When the second transition state in the aqueous cleavage of the Sn-N bond of Sn(OH)3-NHSn(OH)3 (a cluster model of the oxidised surface of a nitride of Sn) by H2O2 (keeping its O-O bond) (3 further explicit waters, etchant at 1 mol/L, a path on which the metal first binds the new group; at this point: Sn-N breaks and H transfer) is calculated with ωB97M-V/SMD//B3LYP-D4, the Sn-N Wiberg bond order (bond to the leaving group) is 0.08, the q_IAO(central Sn) is 1.93 e and the IAO partial charge of the leaving nitrogen atom is -0.98 e.